Calculated properties

Task: estimate the GGA-PBEsol result for grain-boundary Ga in fcc Al, S11 (113)[1-10] symmetric tilt boundary (one solute per 0.93 nm² of boundary area) (remark: only its sign in r2SCAN was checked against measurements).
Answer: free-surface minus interface segregation energy per solute atom (Rice-Wang, negative = embrittling), with the most stable site on either fracture surface -0.27 eV

Task: estimate the GGA-PBEsol result for antimony at the Σ13 (320)[001] symmetric tilt boundary of face-centered cubic Cu (one solute per 0.69 nm² of boundary area) (remark: only its sign in r2SCAN was checked against measurements).
Answer: solute-induced change in the work of separation per solute atom in the Rice-Wang model, solute staying where cleavage leaves it (negative = embrittling) -0.86 eV

Q: What does r2SCAN meta-GGA give for Ag at the Σ3 (112)[1-10] symmetric tilt grain boundary in bcc W (one solute atom per 0.74 nm²) (remark: only its sign was checked against measurements)?
A: The solute-induced change in the work of separation per solute atom in the Rice-Wang model, solute staying where cleavage leaves it (negative = embrittling) is -1.73 eV and the work of separation with solute minus that without, per area (solute not moved to another surface site after cleavage) is -0.38 J/m^2.

Task: estimate the GGA-PBEsol result for S in place of Ir at the IrAl(110) / TaN(0001) (WC-type, Ta-terminated) coincidence interface (solute coverage 1 atom per 1.14 nm², 9:16 coincidence cell, 5.9° rotation, TaN strained -0.4% and -4.2%) (remark: the same calculation in r2SCAN missed its lab check; an idealized interface, with no sites tried inside the TaN; the conductor would break within itself first).
Answer: Rice-Wang embrittlement energy per solute atom, signed negative for embrittlers and positive for cohesion enhancers, solute ending up on the IrAl fracture surface -1.27 eV

Task: estimate the GGA-PBEsol result for beryllium segregated at the Mo(001)∥TiN(001) coincidence interface (solute coverage 1 atom per 0.79 nm², 8:9 coincidence cell, 45° rotation, TiN strained -0.7% and -0.7%) (remark: the same calculation in r2SCAN missed its lab check; an idealized interface, with no sites tried inside the TiN).
Answer: Rice-Wang embrittlement energy per solute atom, signed negative for embrittlers and positive for cohesion enhancers, solute ending up on the TiN fracture surface 3.29 eV

Task: estimate the GGA-PBEsol result for Mn substituting for Cu at the coincidence interface of Al-terminated θ-CuAl2(001) with Ta-terminated WC-type TaN(0001) (one solute atom per 1.08 nm², matched at 3:15 surface cells, rotated by 15°, TaN strained by 0.1% and -3.7%) (remark: the same calculation in r2SCAN missed its lab check; an idealized interface, with no sites tried inside the TaN; may depend strongly on the coverage; the conductor would break within itself first; the fracture surfaces are metastable).
Answer: Rice-Wang embrittlement energy per solute atom, signed negative for embrittlers and positive for cohesion enhancers, solute ending up on the CuAl2 fracture surface -0.31 eV

Task: estimate the GGA-PBEsol result for Hf at the Mo(110)/Ru(0001) coincidence interface (interfacial solute density of one atom per 1.05 nm², 15:16 surface cells in coincidence at 24.7°, ruthenium layer strained by 3% and 0.9%) (remark: the same calculation in r2SCAN missed its lab check; an idealized interface, with no sites tried inside the Ru).
Answer: change in ideal work of separation per segregant atom, Rice-Wang thermodynamic model, segregant on the Ru fracture surface (negative if embrittling) 0.05 eV

Q: What does GGA-PBEsol give for interfacial F in the Al(111)/Ti-TiN(111) coincidence interface (Ti-terminated TiN) (solute coverage 1 atom per 0.90 nm², 13:12 coincidence cell, 16.1° rotation, TiN strained -1.7% and -1.7%) (remark: the same calculation in r2SCAN missed its lab check; an idealized interface, with no sites tried inside the TiN; the conductor would break within itself first; the fracture surfaces are metastable)?
A: The change in ideal work of separation per segregant atom, Rice-Wang thermodynamic model, segregant on the Al fracture surface (negative if embrittling) is -1.03 eV.

Task: estimate the r2SCAN meta-GGA result for Ti_Al at the Σ5 (210)[001] STGB of CsCl-type NiAl (one solute per 0.73 nm² of boundary area) (remark: not checked against measurements; the host has moments that may be an artifact).
Answer: free-surface minus interface segregation energy per solute atom (Rice-Wang, negative = embrittling), with the most stable site on either fracture surface 0.55 eV, change in the Griffith work of interfacial separation due to the solute (most stable site on either fracture surface) 0.12 J/m^2 and free-surface segregation energy ΔE_seg^FS in NiAl, relative to the solute on a substitutional bulk site, for the most stable site on either fracture surface (negative = segregation favored) -0.12 eV

Q: What does GGA-PBEsol give for Ni segregated at the Σ9 (221)[1-10] symmetric tilt grain boundary in bcc Mo (one solute per 0.89 nm² of boundary area) (remark: only its sign in r2SCAN was checked against measurements)?
A: The free-surface minus interface segregation energy per solute atom (Rice-Wang, negative = embrittling), with the most stable site on either fracture surface is 0.43 eV.

Q: What does RPBE give for P substituting for W at the coincidence interface of tetragonal WSi2(110) with N-terminated TiN(111) (one solute atom per 0.71 nm², matched at 4:9 surface cells, rotated by 0.2°, TiN strained by 1.2% and 0.4%) (remark: the same calculation in r2SCAN missed its lab check; an idealized interface, with no sites tried inside the TiN; may depend strongly on the coverage; the fracture surfaces are metastable)?
A: The Rice-Wang embrittlement energy per solute atom, signed negative for embrittlers and positive for cohesion enhancers, solute ending up on the WSi2 fracture surface is -3.29 eV.

Task: estimate the r2SCAN meta-GGA result for Si substituting for Al at the coincidence interface of Al3Sc(111) with Si-terminated 3C-SiC(111) (solute coverage 1 atom per 1.16 nm², 4:13 coincidence cell, 13.9° rotation, SiC strained 4.1% and 4.1%) (remark: this method missed its lab check; an idealized interface, with no sites tried inside the SiC; the conductor would break within itself first; includes a transfer of charge that parted faces wouldn't have).
Answer: Rice-Wang embrittlement energy per solute atom, signed negative for embrittlers and positive for cohesion enhancers, solute ending up on the SiC fracture surface 0.59 eV and segregation-induced change in W_sep per unit area (solute staying on the SiC fracture surface) 0.08 J/m^2

Q: What does r2SCAN meta-GGA give for P replacing Co at the Σ3 (112)[1-10] symmetrical tilt grain boundary in C1 CoSi2 (one solute per 1.04 nm² of boundary area) (remark: not checked against measurements; a lower, rearranged form isn't counted; the fracture surfaces are metastable)?
A: The free-surface minus interface segregation energy per solute atom (Rice-Wang, negative = embrittling), with the most stable site on either fracture surface is -2.16 eV, the change in the Griffith work of interfacial separation due to the solute (most stable site on either fracture surface) is -0.33 J/m^2 and the free-surface segregation energy ΔE_seg^FS in CoSi2, relative to the solute on a substitutional bulk site, for the most stable site on either fracture surface (negative = segregation favored) is -2.68 eV.

Task: estimate the RPBE result for Sn replacing Cu at the Σ5 (310) symmetric tilt boundary about [001] in the θ phase CuAl2 (one solute per 0.91 nm² of boundary area) (remark: not checked against measurements).
Answer: free-surface minus interface segregation energy per solute atom (Rice-Wang, negative = embrittling), with the most stable site on either fracture surface -1.94 eV

Q: What does r²SCAN+rVV10 give for the Ti→W substitution at the coincident-site-lattice interface of C54 TiSi2(001) and two-layer graphene (coverage one atom per 0.59 nm², 1:4 matching of surface cells, rotation 0.1°, graphene strain -2.8% and -3.4%, lattice setting a ≤ b ≤ c) (remark: the same calculation in r2SCAN missed its lab check; an idealized interface, with no sites tried inside the graphene; the fracture surfaces are metastable)?
A: The Rice-Wang embrittlement energy per solute atom, signed negative for embrittlers and positive for cohesion enhancers, solute ending up on the TiSi2 fracture surface is -0.10 eV and the segregation-induced change in W_sep per unit area (solute staying on the TiSi2 fracture surface) is -0.03 J/m^2.

Q: What does GGA-PBEsol give for P on the Si site at the Pnma NiSi(010)/Ta-terminated WC-type TaN(0001) coincidence interface (solute coverage 1 atom per 1.42 nm², 5:19 coincidence cell, 7.4° rotation, TaN strained 3.5% and -3%) (remark: the same calculation in r2SCAN missed its lab check; an idealized interface, with no sites tried inside the TaN; the conductor would break within itself first)?
A: The Rice-Wang embrittlement energy per solute atom, signed negative for embrittlers and positive for cohesion enhancers, solute ending up on the TaN fracture surface is -0.40 eV.

Task: estimate the GGA-PBEsol result for phosphorus at the coincidence-lattice interface between Ru(0001) and the N-terminated (000-1) face of wurtzite-structure AlN (solute coverage 1 atom per 0.76 nm², 4:3 coincidence cell, 30° rotation, AlN strained 0.5% and 0.5%) (remark: the same calculation in r2SCAN missed its lab check; an idealized interface, with no sites tried inside the AlN).
Answer: change in ideal work of separation per segregant atom, Rice-Wang thermodynamic model, segregant on the Ru fracture surface (negative if embrittling) -0.77 eV

Q: What does RPBE+D4 give for substitutional Zn at the Cu site of the coincident-site heterointerface between Al-terminated θ-phase CuAl2(001) and a two-layer graphene stack (1.08 nm² per solute atom, 3:20 coincidence of surface unit cells, 15° in-plane rotation, strain in graphene of 3.5% and -0.4%) (remark: the same calculation in r2SCAN missed its lab check; an idealized interface, with no sites tried inside the graphene; its dispersion energy is unsure; its electronic state is unsure)?
A: The Rice-Wang embrittlement energy per solute atom, signed negative for embrittlers and positive for cohesion enhancers, solute ending up on the CuAl2 fracture surface is 0.03 eV.

Q: What does GGA-PBEsol give for F at the coincidence interface of Cu(111) with C-terminated 3C-SiC(-1-1-1) (one solute atom per 0.72 nm², matched at 13:9 surface cells, rotated by 13.9°, SiC strained by -1.4% and -1.4%) (remark: the same calculation in r2SCAN missed its lab check; an idealized interface, with no sites tried inside the SiC)?
A: The change in ideal work of separation per segregant atom, Rice-Wang thermodynamic model, segregant on the Cu fracture surface (negative if embrittling) is -1.97 eV.

Task: estimate the r2SCAN meta-GGA result for Ru_Co at the Si-terminated CoSi2(111)/Si-terminated 3C-SiC(111) coincidence interface (solute coverage 1 atom per 1.10 nm², 9:13 coincidence cell, 13.9° rotation, SiC strained 1.5% and 1.5%) (remark: this method missed its lab check; an idealized interface, with no sites tried inside the SiC; includes a transfer of charge that parted faces wouldn't have).
Answer: Rice-Wang embrittlement energy per solute atom, signed negative for embrittlers and positive for cohesion enhancers, solute ending up on the SiC fracture surface 1.74 eV and segregation-induced change in W_sep per unit area (solute staying on the SiC fracture surface) 0.25 J/m^2

Q: What does GGA-PBEsol give for substitutional Sn on the Si site at the Si-terminated CoSi2(111)/Ru(0001) coincidence interface (interfacial solute density of one atom per 0.86 nm², 7:13 surface cells in coincidence at 5.2°, ruthenium layer strained by 2% and 2%) (remark: the same calculation in r2SCAN missed its lab check; an idealized interface, with no sites tried inside the Ru; the conductor would break within itself first)?
A: The Rice-Wang embrittlement energy per solute atom, signed negative for embrittlers and positive for cohesion enhancers, solute ending up on the CoSi2 fracture surface is -1.24 eV.

Q: What does r2SCAN meta-GGA give for Mg solute at the Σ5(310)[001] STGB in fcc Rh (one solute per 0.91 nm² of boundary area) (remark: only its sign was checked against measurements)?
A: The solute-induced change in the work of separation per solute atom in the Rice-Wang model, solute staying where cleavage leaves it (negative = embrittling) is -0.19 eV and the work of separation with solute minus that without, per area (solute not moved to another surface site after cleavage) is -0.03 J/m^2.

Task: estimate the rev-vdW-DF2 result for Cu in place of Ni at the NiAl(110)/2L graphene coincidence interface (1.04 nm² per solute atom, 9:20 coincidence of surface unit cells, 30° in-plane rotation, strain in graphene of 0.8% and -1.2%) (remark: the same calculation in r2SCAN missed its lab check; an idealized interface, with no sites tried inside the graphene).
Answer: Rice-Wang embrittlement energy per solute atom, signed negative for embrittlers and positive for cohesion enhancers, solute ending up on the NiAl fracture surface 0.00 eV

Task: estimate the GGA-PBEsol result for Cu substituting for Si at the coincidence interface of tetragonal WSi2(110) with Si-terminated 3C-SiC(111) (one solute atom per 0.71 nm², matched at 4:9 surface cells, rotated by 0.2°, SiC strained by -1.7% and -2.5%) (remark: the same calculation in r2SCAN missed its lab check; an idealized interface, with no sites tried inside the SiC).
Answer: Rice-Wang embrittlement energy per solute atom, signed negative for embrittlers and positive for cohesion enhancers, solute ending up on the WSi2 fracture surface -0.56 eV